Computed values

Within PET-OMat-S (machine-learned potential), tetragonal cadmium mercury zinc telluride (CdHgZn₂Te₄) (I4̄, no. 82) is found to have a volume per atom of 33 Å³ per atom. Within PBE, orthorhombic platinum nickel germanide (PtNiGe₂) (Pmc2₁, no. 26) (ε_[100] = +1%, uniaxial) is found to have a near-Fermi-level density of states (DOS, window half-width ≈ 0.2 eV) of 0.286 states/eV per atom, a strain energy per atom of 0.561 meV atom⁻¹ and a uniaxial stress (tension positive) of 1.236 GPa. Within PBEsol, monoclinic scandium indium aluminum nitride (Sc₂InAlN₄) (C2/m, no. 12) (remark: without LO-TO splitting) is found to have a highest Γ-point phonon frequency of 647 1/cm. GaB3N2P2 (Pmm2) (at 4 GPa) was studied in rVV10, where its hole effective mass mh* harmonically averaged over directions equals 0.344 m_0. Within PBEsol, a nanosheet of lead bismuth selenide (PbBi₂Se₄) (uniaxial ΔL/L0 = +2% along the in-plane direction orthogonal to a shortest lattice vector) is found to have a CBM depth below vacuum of 5.2 eV. schafarzikite-type NiO₄Sb₂ was studied in PBE+U, where its maximum spin magnetic moment on a single atom equals 1.790 μ_B. GeSc2SeTe3 (Imm2) was studied in PET-OMat-S (machine-learned potential) (remark: without LO-TO splitting), where its highest Γ-point phonon frequency equals 226 1/cm. Within CHGNet 0.3.0 (machine-learned potential), orthorhombic hafnium vanadium oxide (Hf₁₁VO₂₄) (Pmm2, no. 25) is found to have a volume per atom of 11 Å³ per atom. boron carbide (B₁₃C₂) (under biaxial strain of +1.5% in the (101̄0) plane) was studied in r2SCAN, where its unit-cell edge length c equals 12.27 Å, its theoretical density equals 2.394 g/cm³, its mean distance to the closest neighbouring atom equals 1.652 Å, its minimum first-shell coordination distance d_min of C equals 1.444 Å, its maximum first-shell C–neighbour separation r_max equals 1.620 Å and its out-of-plane strain ε⊥ for the (101̄0) orientation equals -0.501 %. In the lab, unstrained B13C2 (R-3m) shows a = 5.67, c = 12.19 Å. In the lab, unstrained B6.5C (alloy, R-3m) shows a density of 2.44 g/cm³ (X-ray). monoclinic Ge₃O₈Si (C2, no. 5) (+2% strain along [010], no Poisson relaxation) was studied in PBE, where its electron effective mass equals 0.51 m_0. cubic MgAu₃ intermetallic (Pm3̄m, no. 221) was studied in r2SCAN, where its theoretical density equals 14.75 g/cm³, its mean distance to the closest neighbouring atom equals 2.904 Å, its unit cell dimension a equals 4.107 Å and its mean distance d_avg of the 12 nearest atoms from the Au site equals 2.904 Å. vacancy-ordered double perovskite Rb2PtBr6 (Fm-3m) was studied in PBE, where its theoretical density equals 4.520 g/cm³, its mean distance to the closest neighbouring atom equals 2.794 Å, its unit cell dimension a equals 10.75 Å and its mean distance d_avg of the 6 nearest atoms from the Pt site equals 2.505 Å. In experiments on Rb2PtBr6 (Fm-3m), a = 10.41 Å (K2PtCl6 type, cubic, X-ray powder diffraction).